First-principles data

Ti4C2GeSn [P-6m2], (11-20) surface, 7.8 Å film by vdW-DF (remark: doubtful: it includes the strain energy of another functional's geometry) -> surface energy 2.01 J m⁻²
TaNb2C3 [C2/m], Si_C (site 1 of 2), 1 in 18 by r2SCAN+rVV10 -> near-Fermi-level density of states (DOS, window half-width ≈ 0.4 eV) 0.332 states/eV per atom
PrFe2Si2 [I4/mmm] by MS0 -> near-Fermi-level density of states (DOS, window half-width ≈ 0.2 eV) 0.692 states/eV per atom, spin polarization ratio near the Fermi energy -5.48 %, maximum local spin moment 1.998 μB
stannite Cu2CdSnSe4 [I-42m], Ru substituting for Cu, 1 in 8 by PBEsol (remark: doubtful) -> substitution energy 2.16 eV
BaCoAuP [P4/nmm], (100) surface plane, 3.8 Å film by PBEsol -> near-Fermi-level density of states (DOS, window half-width ≈ 0.2 eV) 0.402 states/eV per atom, maximum local spin moment 0.000 μB
In2MnZr2S6 [C2/m], (010) surface, 16.3 Å film by SevenNet-0 (machine-learned potential) (remark: not the ground state) -> surface energy 0.59 J m⁻²
YInSnBr6 [P312], (11-20) surface plane, 7.4 Å film by LDA -> electron affinity (EA) 3.24 eV
FeCoPt [I4mm], (100) surface plane, 4.0 Å film by HSE12s (remark: doubtful: it includes the strain energy of another functional's geometry) -> surface energy 1.73 J m⁻²
CaRhZn [Pnma], (010) surface plane, 4.4 Å film by r2SCAN+SOC -> near-Fermi-level density of states (DOS, window half-width ≈ 0.2 eV) 0.420 states/eV per atom
TiAu3Zn2 [P4/mmm], (110) surface plane, 4.3 Å film by r2SCAN -> surface energy 1.08 J m⁻²
rock-salt tin telluride [Fm-3m], Nb_Sn, 1 in 16 by r2SCAN+rVV10 -> substitution energy 0.95 eV
Ga3B2NP4 [R3m] by MACE-MPA-0 (machine-learned potential) -> average volume per atom 15.0 Å³ per atom
LaScAl2O6 [Imm2], (100) surface plane, 10.6 Å film by PBEsol -> average nearest-neighbor distance ⟨dNN⟩ 1.951 angstrom, shortest interatomic distance d_min 1.793 angstrom
WRu3CoSi5 [P4mm], (110) surface plane, 4.1 Å film by HSE06 -> workfunction 4.89 eV
Nb14PtSn [Cmmm], v_Nb^0 (site 3 of 6), 32-atom cell, from the pure elements by PBEsol -> E_form 3.85 eV
YbNi4As2 [P4_2/mnm], (001) surface plane, 5.5 Å film by r2SCAN (remark: doubtful) -> near-Fermi-level density of states (DOS, window half-width ≈ 0.2 eV) 1.260 states/eV per atom
KCu3Se2 [C2/m], Mg_Cu (9-fold site), 1 in 18 by r2SCAN -> calculated maximum gap around the Fermi energy 0.213 eV, calculated energy separation between the highest filled and lowest empty states 0.000 eV
TaRh3 [P63/mmc], (0001) surface, 6.6 Å film by HSE06 (remark: doubtful: it includes the strain energy of another functional's geometry) -> surface energy 2.74 J m⁻²
MgV4GaC2 [P-6m2], neutral C vacancy, 32-atom cell, from the pure elements by BEEF-vdW (remark: doubtful: it includes the strain energy of another functional's geometry) -> E_form 2.74 eV
Pt5In [P-62m], Co_Pt (next to 3 In and 9 Pt), 20% Co by HSE06 -> near-Fermi-level density of states (DOS, window half-width ≈ 0.4 eV) 0.465 states/eV per atom, spin polarization ratio near the Fermi energy -16.54 %, total spin moment per cell 2.09 μB, maximum local spin moment 2.115 μB
Pb4SSeTe2 [Cm], (010) surface, 11.0 Å film by PBEsol -> surface energy 0.41 J m⁻²
Ti2RuCoSi2 [Pmn2_1] by PET-OMat-S (machine-learned potential) (remark: without LO-TO splitting) -> maximum zone-center phonon frequency (no LO-TO splitting) 435 cm-1
InGa5PAs5 [Pm], v_Ga^0 (site 3 of 5), 24-atom cell by r2SCAN -> mean outward displacement of first-shell atoms from the defect site -0.098 angstrom, largest host-atom relaxation distance 0.194 angstrom
CaAlF6 [Fm-3m], (001) surface plane, 12.1 Å film by r2SCAN+D4 (remark: doubtful: it includes the strain energy of another functional's geometry) -> surface energy 0.38 J m⁻²